First-principles data

monoclinic Y$_6$P$_3$TeS$_2$ [C2/m] / DFT-r2SCAN / cell length a: 6.984 Å / unit-cell edge length b: 12.09 Å / lattice constant c: 7.058 Å / density: 4.832 g/cm^3 / ⟨d$_{NN}$⟩: 2.777 Å / angle between the a and c axes of the conventional cell: 109.3 °
Sr2Au3Ge [R-3m] / DFT-r2SCAN / cell length a: 5.844 Å / lattice constant c: 13.80 Å / density: 10.23 g/cm^3 / ⟨d$_{NN}$⟩: 3.006 Å / shortest Au–neighbor distance in the first coordination shell: 2.853 Å / longest Au–neighbour distance in the first coordination sphere: 3.406 Å
Sc2GaN3 [I4/mmm], -1% biaxial strain in the (001) plane / DFT-HSE06 / cell length a: 3.108 Å / lattice constant c: 13.26 Å / density: 5.227 g/cm^3 / ⟨d$_{NN}$⟩: 2.162 Å / shortest Sc–neighbor distance in the first coordination shell: 2.158 Å / longest Sc–neighbour distance in the first coordination sphere: 2.308 Å
AsP5 [Cm] / r²SCAN+D3(BJ) / cell length a: 10.69 Å / unit-cell edge length b: 3.345 Å / lattice constant c: 8.057 Å / density: 3.113 g/cm^3 / ⟨d$_{NN}$⟩: 2.251 Å / angle between the a and c axes of the conventional cell: 121.7 °